{"formula": "Sc₃In₄GaBAl₃N₁₂", "sg": "#143", "xc": "BLYP", "remark": "doubtful: it includes the strain energy of another functional's geometry", "E_mix (ref. Sc₃Ga₅BAl₃N₁₂ and Sc₃In₅BAl₃N₁₂, both P31m) [meV/atom]": -4.582}
{"formula": "Sc3In3Ga2BAl3N12", "sg": "P3", "xc": "HSE", "remark": "doubtful: it includes the strain energy of another functional's geometry", "E_mix (ref. Sc₃Ga₅BAl₃N₁₂ and Sc₃In₅BAl₃N₁₂, both P31m) [meV/atom]": 9.033}